Compound	Symmetry	System	Method	Theoretical electronic band gap [eV]
InAl4Sb3As2	R3m	with the lattice vectors of GaAl4Sb3As2	HISS+SOC	1.33
Ru4Cu3NiP4	P-43m	with the lattice vectors of Ru4NiPd3P4	GGA-PBEsol	0.00
YZnGa	P63mc	under an applied pressure of 4 GPa	HISS	0.00
Zr4FeNi	P4/mmm	-	r2SCAN+SOC	0.00
KAlC2O6	R-3	-	HSE	6.73
W3Co	Pm-3n	-	HSE12s	0.00
BaSnBiTaO6	Cm	-	r²SCAN	2.76
Zn4CuSi	P4/mmm	-	AM05	0.00